First-principles data

ωB97M-V/SMD//B3LYP-D4 predicts that the aqueous cleavage of the Cd-Se bond of Cd(OH)(H2O)2-SeH (a cluster model of CdSe) by HF (3 further explicit waters, etchant at 1 mol/L, a path on which the metal first binds the new group) (remark: this method missed its lab check; includes the metal's uptake of water; the metal may hold too few waters) has a Gibbs energy of the reactant complex relative to the separated reactants (25 °C) of -44.8 kJ/mol, a Gibbs energy of the first transition state relative to the separated reactants (Cd-F forms, 25 °C) of -31.6 kJ/mol, a Gibbs energy of the intermediate relative to the separated reactants (with the bond whole and a new group other than water on the metal, 25 °C) of -43.1 kJ/mol, a Gibbs energy of the second transition state relative to the separated reactants (Cd-O forms and Cd-Se breaks, 25 °C) of 15.6 kJ/mol and a Gibbs energy of the product complex relative to the separated reactants (25 °C) of 3.6 kJ/mol.